Relaxed structures from a DFT study of gaseous As(NEtMe)2(OH); name: bis(ethylmethylamino)(hydroxy)arsine

They can include metastable forms and fragments. An ion may have rearranged or come apart. Learned potentials proposed many of the starting structures.

The neutral form of As(NEtMe)2(OH) (1 As, 6 C, 17 H, 2 N and 1 O atoms, singlet), relaxed in ωB97X-D3(BJ):
27
pbc="F F F"
As -0.313 1.088 1.211
C 2.243 -1.885 -0.128
C 1.791 -0.451 0.139
N 0.854 -0.361 1.261
C 1.516 -0.493 2.557
H 2.915 -1.92 -1
H 2.789 -2.311 0.728
H 1.375 -2.531 -0.332
H 2.679 0.192 0.314
H 1.286 -0.059 -0.757
H 2.348 0.229 2.687
H 1.929 -1.507 2.677
H 0.791 -0.335 3.368
C -1.434 1.822 -2.583
C -1.737 1.772 -1.087
N -1.05 0.684 -0.402
C -1.575 -0.643 -0.662
H -1.772 0.909 -3.098
H -0.351 1.928 -2.753
H -1.946 2.676 -3.053
H -2.833 1.696 -0.93
H -1.422 2.721 -0.622
H -1.433 -0.929 -1.718
H -2.657 -0.712 -0.433
H -1.037 -1.379 -0.047
O -1.455 0.377 2.399
H -1.499 -0.58 2.263

The cation of As(NEtMe)2(OH) (1 As, 6 C, 17 H, 2 N and 1 O atoms, charge +1, doublet), relaxed in ωB97X-D3(BJ):
27
pbc="F F F"
As -1.251 0.516 1.399
C 2.449 -0.037 -0.12
C 1.661 0.529 1.066
N 0.564 -0.319 1.482
C 0.834 -1.691 1.811
H 3.215 0.695 -0.414
H 2.961 -0.975 0.135
H 1.788 -0.208 -0.981
H 2.326 0.644 1.944
H 1.253 1.524 0.83
H 1.808 -1.78 2.317
H 0.887 -2.273 0.87
H 0.021 -2.1 2.42
C -0.414 1.712 -2.109
C -1.609 1.451 -1.2
N -1.469 0.269 -0.34
C -1.444 -1.039 -0.982
H -0.215 0.857 -2.774
H 0.497 1.92 -1.526
H -0.61 2.586 -2.747
H -2.524 1.319 -1.802
H -1.788 2.325 -0.551
H -0.484 -1.237 -1.488
H -2.247 -1.092 -1.735
H -1.632 -1.827 -0.241
O -1.964 -0.973 2.022
H -2.615 -0.794 2.714

The anion of As(NEtMe)2(OH) (1 As, 6 C, 17 H, 2 N and 1 O atoms, charge -1, doublet), relaxed in ωB97X-D3(BJ):
27
pbc="F F F"
As -0.402 0.864 0.923
C 1.252 -1.838 2.98
C 0.276 -1.847 1.797
N 0.463 -0.789 0.831
C 1.699 -0.853 0.092
H 1.032 -2.673 3.67
H 2.299 -1.946 2.649
H 1.141 -0.891 3.529
H 0.366 -2.821 1.263
H -0.746 -1.776 2.191
H 1.836 -1.863 -0.35
H 2.602 -0.639 0.706
H 1.667 -0.125 -0.732
C -0.486 2.49 -2.947
C -1.072 2.057 -1.597
N -0.548 0.811 -1.105
C -1.142 -0.339 -1.733
H -0.702 1.748 -3.734
H 0.609 2.588 -2.869
H -0.903 3.46 -3.277
H -2.187 2.033 -1.688
H -0.847 2.843 -0.848
H -0.855 -0.448 -2.803
H -2.259 -0.319 -1.704
H -0.812 -1.249 -1.207
O -0.818 0.415 2.886
H -1.464 1.106 3.074

The neutral form of As(NEtMe)(OH) (1 As, 3 C, 9 H, 1 N and 1 O atoms, doublet), relaxed in ωB97X-D3(BJ):
15
pbc="F F F"
As -1.303 -1.612 0.961
C 1.064 1.269 0.271
C 0.893 -0.169 -0.214
N -0.495 -0.596 -0.295
C -1.278 -0.079 -1.398
H 2.132 1.542 0.302
H 0.646 1.376 1.283
H 0.556 1.986 -0.394
H 1.352 -0.293 -1.214
H 1.422 -0.849 0.47
H -2.286 -0.522 -1.386
H -0.81 -0.327 -2.368
H -1.401 1.019 -1.347
O -0.311 -1.015 2.347
H -0.181 -1.732 2.981

The cation of As(NEtMe)(OH) (1 As, 3 C, 9 H, 1 N and 1 O atoms, charge +1, singlet), relaxed in ωB97X-D3(BJ):
15
pbc="F F F"
As -0.63 1.608 1.281
C -1.09 -1.402 -0.965
C -0.662 -0.986 0.435
N 0.099 0.287 0.447
C 1.383 0.302 -0.264
H -1.698 -0.62 -1.445
H -1.698 -2.316 -0.897
H -0.227 -1.627 -1.609
H -1.544 -0.857 1.087
H -0.022 -1.749 0.906
H 1.946 -0.599 0.019
H 1.956 1.197 0.002
H 1.206 0.294 -1.349
O 0.579 2.801 0.973
H 0.402 3.666 1.379

The anion of As(NEtMe)(OH) (1 As, 3 C, 9 H, 1 N and 1 O atoms, charge -1, singlet), relaxed in ωB97X-D3(BJ):
15
pbc="F F F"
As 0.116 -2.103 0.902
C -0.851 1.302 0.537
C -1.192 0.112 -0.371
N -0.151 -0.89 -0.513
C 1.002 -0.414 -1.246
H -0.564 0.934 1.533
H -0.005 1.888 0.139
H -1.716 1.985 0.632
H -1.47 0.494 -1.38
H -2.08 -0.397 0.038
H 0.695 0.046 -2.211
H 1.667 -1.264 -1.461
H 1.607 0.347 -0.704
O 1.003 -0.967 2.149
H 1.938 -1.071 1.955
